Calculated properties

2H-MoSe2 (#194), substitutional niobium on the molybdenum site (NbMo), biaxial ε∥ = +3.6% on (0001), doping level 1/8
functional: rev-vdW-DF2
remark: doubtful
net spin magnetic moment per cell: 0.209 μ_B
largest local magnetic moment (spin contribution): 0.035 μ_B

CaCu5 (P6/mmm)
functional: MS2
remark: doubtful: it includes the strain energy of another functional's geometry
ΔHf: -0.08 eV atom⁻¹

cubic Cd4Te3Se (#215)
functional: HSEsol
calculated band-gap energy: 1.20 eV

(1 0 0) tetragonal CaPd2As2 surface (#139), 4.4 Å thick
functional: revPBE
remark: doubtful
DOS near EF (about ±0.2 eV): 0.474 states/eV per atom

V2W3 (C2/m)
functional: PET-OMat-S (machine-learned potential)
remark: without LO-TO splitting
ω_max(Γ): 269 cm⁻¹

cubic RbCsPtI6 (#216), substitutional calcium on the rubidium site (CaRb), 1 of 4 replaced
functional: DFT (PBEsol)
calculated E_gap (HOMO-LUMO): 0.000 eV

(0001) alpha-Ti surface (#194), 6.9 Å thick
functional: DFT-LDA
E_vac − EF: 4.72 eV
experiment: work function 4.45 eV (hcp, (0001) face)

orthorhombic CoCu3 (#63), substitutional gold on the copper site (AuCu) (next to 2 Co and 10 Cu), dopant: Au, 8.33%
functional: DFT (PBEsol)
length of lattice vector a: 7.319 Å
b lattice parameter: 7.134 Å
c lattice constant: 3.536 Å
⟨d⟩ from the doped site to its 12 NNs: 2.593 Å
volumetric strain based on volume per atom: 3.736 %